First-principles data

ωB97M-V//ωB97X-D3(BJ) predicts that gaseous CuO2 (name: copper dioxide) (remark: not checked against measurements; the double hybrid and the other functionals disagree) has an anion vertical detachment energy of 3.33 eV.

B2GP-PLYP-D3(BJ)//ωB97X-D3(BJ) predicts that gaseous Os(OH)4 (name: tetrahydroxoosmium) (remark: not checked against measurements) has an anion vertical detachment energy of 2.79 eV.

ωB97M-V//ωB97X-D3(BJ) gives gaseous GaF3(SMe2) (name: (dimethyl sulfide)trifluorogallium) (remark: not checked against measurements; spin-contaminated) an anion vertical detachment energy (the anion is in loosely held pieces) of 4.93 eV.

r2SCAN-D4//ωB97X-D3(BJ) predicts that gaseous 1-C4F8 (name: octafluoro-1-butene) (remark: not checked against measurements) has an anion vertical detachment energy of 2.09 eV.

ωB97M-V//ωB97X-D3(BJ) gives gaseous (CH2SiCl2)2 (name: 1,1,3,3-tetrachloro-1,3-disilacyclobutane) (remark: not checked against measurements) an anion vertical detachment energy of 2.73 eV.

ωB97M-V//ωB97X-D3(BJ) gives gaseous WS2 (name: tungsten disulfide) (remark: not checked against measurements) an anion vertical detachment energy of 3.08 eV.

PBE0-D3(BJ)//ωB97X-D3(BJ) gives gaseous AlH(OH2) (name: aquahydridoaluminium) (remark: not checked against measurements) an anion vertical detachment energy (the anion is in loosely held pieces) of 0.75 eV.

PBE0-D3(BJ)//ωB97X-D3(BJ) predicts that gaseous SiH2MeCl (name: chloro(methyl)silane) (remark: not checked against measurements; the ion is at best metastable) has an anion vertical detachment energy of 1.77 eV.